Simulation summary

* ZnCo₃Fe₈O₁₆ (space group #115): r2SCAN+U shear modulus 73 GPa, Young's modulus 192 GPa
* NiAs-type AlAs: r²SCAN shear modulus 42 GPa, Young's modulus 110 GPa; vs measured: AlAs (F-43m): shear modulus = 42.4 GPa, Young's modulus = 116 GPa
* Mg₄Pt₂GaSi (space group #187): r2SCAN+rVV10 shear modulus 66 GPa, Young's modulus 165 GPa
* hexagonal MnNiGa (space group #194): r²SCAN shear modulus 67 GPa, Young's modulus 174 GPa
* W₃MoS₈ (space group #187): r2SCAN+D4 shear modulus 40 GPa, Young's modulus 98 GPa
* CaPdIn₅ (space group #123): r²SCAN shear modulus 26 GPa, Young's modulus 67 GPa
* YIn(AsO₄)₂ (space group #119): r²SCAN shear modulus 60 GPa, Young's modulus 157 GPa
* C₆H₈N₄S (space group #15): r2SCAN+rVV10 shear modulus 7 GPa, Young's modulus 18 GPa
* BaMn₃O₆ (space group #12): r²SCAN shear modulus 74 GPa, Young's modulus 188 GPa
* Tb₃B₂N₄ (space group #71): r²SCAN shear modulus 109 GPa, Young's modulus 272 GPa
* Mn₁₀Si₃Sb₃ (space group #189): r²SCAN shear modulus 34 GPa, Young's modulus 92 GPa
* Ca₃Au₄ (space group #148): r2SCAN+rVV10 shear modulus 19 GPa, Young's modulus 52 GPa
* In₂TeS₂ (space group #109): r²SCAN shear modulus 12 GPa, Young's modulus 31 GPa
* TiPt2Cu (space group I4/mmm): r²SCAN shear modulus 95 GPa, Young's modulus 249 GPa
* KBiO2 (space group C2/c): r²SCAN shear modulus 19 GPa, Young's modulus 49 GPa
* MnPtAl (space group P63/mmc): r²SCAN shear modulus 56 GPa, Young's modulus 150 GPa